Simulation summary

With r²SCAN, we obtain for Si on C's site next to a vacancy of C in 4H-SiC (P63mc) (on the quasi-cubic site of C and the quasi-cubic site of C, net spin 1 μB at charge -1 and 0 μB at charge -2) (remark: the same atoms are lower as another defect; it has rearranged away from the named sites; the carrier changes its orbital on the way; one vibration describes it poorly; such barriers missed their lab check, and real ones can be far lower) a classical electron-capture energy barrier from the crossing of the configuration-coordinate curves, initial charge -1 of 0.38 eV, an activation barrier for capture of an electron at charge -1, Marcus model of 0.07 eV and a hole capture barrier from Marcus theory (initial charge state -2) of 1.44 eV.
With r²SCAN, we obtain for an Ag_Al center in wurtzite AlN (net spin 3 μB at charge +1 and 2 μB at charge 0) (remark: such barriers missed their lab check, and real ones can be far lower) a classical activation energy for hole capture at charge 0, from the CC diagram of 0.01 eV and a hole capture barrier from Marcus theory (initial charge state 0) of 0.01 eV.
Calculations on the Ge_Ga–F_N pair in wurtzite GaN (P6_3mc) (net spin 0 μB at charge +3 and 1 μB at charge +2) with HSE (remark: one charge is never the lowest (negative U); the pair isn't bound at some charges; one vibration describes it poorly; from an extrapolated curve; such barriers missed their lab check, and real ones can be far lower) yield a classical electron-capture energy barrier from the crossing of the configuration-coordinate curves, initial charge +3 of 0.00 eV, an activation barrier for capture of an electron at charge +3, Marcus model of 0.00 eV and a hole capture barrier from Marcus theory (initial charge state +2) of 0.00 eV.
With HSE, we obtain for a Te_O center in bixbyite In2O3 (net spin 1 μB at charge +3 and 0 μB at charge +2, in a metastable form at charge +3) (remark: it has rearranged away from the named sites; one charge is never the lowest (negative U); one vibration describes it poorly; such barriers missed their lab check, and real ones can be far lower) a classical electron-capture energy barrier from the crossing of the configuration-coordinate curves, initial charge +3 of 0.26 eV and an activation barrier for capture of an electron at charge +3, Marcus model of 0.19 eV.
Calculations on the V_O–Sr_Hf pair in monoclinic HfO2 (on the O site with 3 Hf neighbours at a mean 2.08 Å, net spin 1 μB at charge -1 and 0 μB at charge -2) with r²SCAN (remark: such barriers missed their lab check, and real ones can be far lower) yield a classical electron-capture energy barrier from the crossing of the configuration-coordinate curves, initial charge -1 of 0.07 eV and an activation barrier for capture of an electron at charge -1, Marcus model of 0.07 eV.
Calculations on a Pd_Ti center in rutile (TiO2) (net spin 0 μB at charge 0 and 1 μB at charge -1) with HISS (remark: depends on the cell's size; such barriers missed their lab check, and real ones can be far lower) yield a classical electron-capture energy barrier from the crossing of the configuration-coordinate curves, initial charge 0 of 0.19 eV and an activation barrier for capture of an electron at charge 0, Marcus model of 0.14 eV.
Calculations on the V_Ga–N_O pair in β-Ga2O3 (on the Ga site with 4 O neighbours at a mean 1.84 Å and the O site with 3 Ga neighbours at a mean 1.87 Å, net spin 1 μB at charge +1 and 2 μB at charge 0, in a metastable form at charge +1) with HSE (remark: it has rearranged away from the named sites; the same atoms are lower as another defect; one charge is never the lowest (negative U); one vibration describes it poorly; the host also self-traps holes; such barriers missed their lab check, and real ones can be far lower) yield a classical activation energy for hole capture at charge 0, from the CC diagram of 0.16 eV.